DFT results

* La<sub>2</sub>Sc<sub>3</sub> in R-3m, No. 166, Zr<sub>Sc</sub> (next to 3 La and 9 Sc), 1/21 substitution: DFT (r2SCAN) ΔE<sub>sub</sub> 0.13 eV
* WMo<sub>2</sub>VTe<sub>8</sub> in P-6m2, No. 187, Nb<sub>W</sub>, 1/4 substitution: rVV10 ΔE<sub>sub</sub> -1.16 eV